Computed values

## TlY2CuS4 (Cmcm, No. 63)
PET-MAD-S 1.6 (machine-learned potential) results
remark: without LO-TO splitting
top zone-centre optical mode: 328 cm⁻¹